1. Zr2Hf4Sc3 [#2]: r2SCAN meta-GGA mean Bader charge (Sc) 1.15 e, mean Bader charge (Hf) -0.77 e, mean Bader charge (Zr) -0.18 e
2. CaCoAgP [P4/nmm]: r2SCAN meta-GGA mean Bader charge (Ca) 1.40 e, mean Bader charge (Co) 0.06 e, mean Bader charge (Ag) -0.45 e, mean Bader charge (P) -1.01 e
3. AlRu4Mn3 [#47]: r2SCAN meta-GGA mean Bader charge (Mn) 0.71 e, mean Bader charge (Ru) -1.02 e, mean Bader charge (Al) 1.96 e
4. Bi4Pd4Hf3 [#121]: r2SCAN meta-GGA mean Bader charge (Hf) 1.70 e, mean Bader charge (Pd) -1.07 e, mean Bader charge (Bi) -0.20 e
5. Na2Cs2B10O17 [#15]: r2SCAN meta-GGA mean Bader charge (Cs) 0.90 e, mean Bader charge (Na) 0.90 e, mean Bader charge (B) 2.43 e, mean Bader charge (O) -1.64 e
6. PtFeV6 [#200]: r2SCAN meta-GGA mean Bader charge (V) 0.61 e, mean Bader charge (Fe) -1.30 e, mean Bader charge (Pt) -2.35 e
7. Zr5CaN6 [#12]: r2SCAN meta-GGA mean Bader charge (Ca) 1.35 e, mean Bader charge (Zr) 2.06 e, mean Bader charge (N) -1.94 e
8. Sn5Sb4As [#139]: r²SCAN+rVV10 mean Bader charge (Sn) 0.44 e, mean Bader charge (Sb) -0.36 e, mean Bader charge (As) -0.74 e
9. GaTl2Cl3 [#71]: r²SCAN+rVV10 mean Bader charge (Tl) 0.72 e, mean Bader charge (Ga) 0.74 e, mean Bader charge (Cl) -0.73 e
10. TlLaCr2O8 [P4/nnc]: r2SCAN meta-GGA mean Bader charge (Tl) 0.86 e, mean Bader charge (La) 2.31 e, mean Bader charge (Cr) 2.21 e, mean Bader charge (O) -0.95 e
11. Mg2Ag8Au [C2/m]: r2SCAN meta-GGA mean Bader charge (Mg) 1.55 e, mean Bader charge (Ag) -0.34 e, mean Bader charge (Au) -0.40 e
12. Fe5YB2 [#71]: r2SCAN meta-GGA mean Bader charge (Y) 1.64 e, mean Bader charge (Fe) 0.06 e, mean Bader charge (B) -0.97 e
13. CuRh2Zr [#123]: r2SCAN meta-GGA mean Bader charge (Zr) 1.71 e, mean Bader charge (Rh) -0.79 e, mean Bader charge (Cu) -0.12 e
14. PN2H [#19]: r2SCAN meta-GGA mean Bader charge (P) 3.67 e, mean Bader charge (N) -2.07 e, mean Bader charge (H) 0.47 e
15. NpIr2B2C [I4/mmm]: r2SCAN meta-GGA mean Bader charge (Np) 1.81 e, mean Bader charge (Ir) -0.64 e, mean Bader charge (B) 0.86 e, mean Bader charge (C) -2.25 e
16. C10H13ClN2O4S [C2/m]: r²SCAN+rVV10 mean Bader charge (C) 0.27 e, mean Bader charge (H) 0.19 e, mean Bader charge (O) -1.30 e, mean Bader charge (N) -1.48 e, mean Bader charge (S) 3.27 e, mean Bader charge (Cl) -0.24 e
17. MnZnAsO6 [#163]: r²SCAN+U mean Bader charge (Zn) 1.47 e, mean Bader charge (Mn) 2.03 e, mean Bader charge (As) 2.89 e, mean Bader charge (O) -1.07 e
18. C6H15F4NS [#2]: r²SCAN+rVV10 mean Bader charge (C) 0.15 e, mean Bader charge (H) 0.03 e, mean Bader charge (N) -1.02 e, mean Bader charge (S) 2.35 e, mean Bader charge (F) -0.67 e
19. SnMnTi [#194]: r2SCAN meta-GGA mean Bader charge (Ti) 1.02 e, mean Bader charge (Mn) 0.00 e, mean Bader charge (Sn) -1.01 e
20. Ta5W4Cu [P4/mmm]: r2SCAN meta-GGA mean Bader charge (Ta) 0.74 e, mean Bader charge (W) -0.71 e, mean Bader charge (Cu) -0.84 e
21. ScSrLiF6 [#163]: r2SCAN meta-GGA mean Bader charge (Li) 0.92 e, mean Bader charge (Sr) 1.76 e, mean Bader charge (Sc) 2.24 e, mean Bader charge (F) -0.82 e
22. NdNiO2 [P4/mmm]: r²SCAN+U mean Bader charge (Nd) 2.09 e, mean Bader charge (Ni) 0.66 e, mean Bader charge (O) -1.37 e
23. Ca3Pd2Zn9 [Immm]: r2SCAN meta-GGA mean Bader charge (Ca) 1.37 e, mean Bader charge (Pd) -0.84 e, mean Bader charge (Zn) -0.27 e
24. Fe4DyGe2 [#136]: r2SCAN meta-GGA mean Bader charge (Dy) 1.53 e, mean Bader charge (Fe) 0.07 e, mean Bader charge (Ge) -0.90 e